Simulation summary

compound  symmetry  system  method  remark  result
Ga2B4As3Sb3  P3m1  -  GGA-PBEsol  -  lowest optical phonon at the zone centre (negative if imaginary) 46.63 cm⁻¹
InGa2BAs4  R3m  -2.4% biaxial strain in the (0001) plane  HISS  -  energy relative to the unstrained cell 14.01 meV/atom; mean in-plane stress, positive in tension -4.536 GPa
BaRu2P2  Fmmm  -  MS-B86bl  -  theoretical band gap 0.00 eV
monocalcium gallate  Fd-3m  -  r²SCAN  without LO-TO splitting  top optical phonon 712 cm-1